DFT results

| formula | space group | case | observed | theory | remark | CBM effective mass [m_0] |
|---|---|---|---|---|---|---|
| Hg₃S₂Te | C2 | P1 order with 13% unlike pairs | - | PBEsol+D3(BJ) | - | 0.48 |
| ordered Ga₀.₅Al₀.₅As | P3m1 | - | - | PBE | - | 0.07 |
| LaScAl₂O₆ | R32 | - | - | PBE | - | 2.08 |
| ordered Hf₀.₂₅Zr₀.₇₅O₂ | Pmmm | at 6 GPa | - | WC | - | 0.80 |
| ordered SrHf₀.₅Ti₀.₅O₃ | P4/mmm | at 12 GPa | - | LDA | - | 0.54 |
| Sc4InN5 | R-3m | - | - | rSCAN | - | 0.40 |
| Au₂ScGaS₄ | P3̄m1 | - | - | PBE | - | 0.19 |
| PbSnSSe | Amm2 | +0.8% uniaxial strain along [100] | - | vdW-DF-C09 | doubtful | 0.12 |
| thortveitite-type magnesium diarsenate | - | +2% uniaxial strain along [100], other dimensions held | - | PBE | - | 0.39 |
| BC8 carbon | - | - | C (diamond, Fd-3m): electron mass = 0.386 m_e (single crystal, conductivity, time-resolved cyclotron resonance) | r2SCAN | - | 0.41 |
| PbBi2TiO6 | R3 | +1% biaxial strain in the (0001) plane | - | LDA+U | doubtful | 0.79 |
| BaSrZr2O6 | Imm2 | at 20 GPa | - | PBEsol | - | 0.65 |
| HfGeSi₄N₈ | R3m | -2% biaxial strain in the (10-10) plane | - | optB88-vdW | - | 0.37 |
| YScIn₂N₄ | Cm | +1.5% shear strain between [001] and [010] | - | optB88-vdW | - | 0.13 |
| In₅AlP₆ | P4̄m2 | -1.2% uniaxial strain along [001] | - | PBE | - | 0.07 |
| Hf2SiN4 | Cc | - | - | PBEsol | - | 1.30 |